compound  symmetry  system  method  result
ScFe6Ga6  C2/m  Si atom occupying a Ga lattice site (Si_Ga) (site 2 of 3), 1 in 12  r2SCAN  density of states within about 0.4 eV of the Fermi level 0.465 states/eV per atom; spin polarisation near the Fermi level 0.60 %; net spin moment of the cell 26.62 μB; largest spin moment on one atom 2.479 μB
In4Al3P3As4  Cm  Pb substituting for In (site 3 of 4), 1 in 12  HSE06  calculated widest gap near the Fermi level 0.369 eV; calculated gap between filled and empty levels 0.000 eV
Pb2SrCaTe4  P2/m  -  PBEsol  transverse speed of sound in a polycrystal 1.883 km/s; elastic Debye temperature 192.9 K
In6GaBi  P4/mmm  -  r²SCAN+SOC  density of states within about 0.4 eV of the Fermi level 0.436 states/eV per atom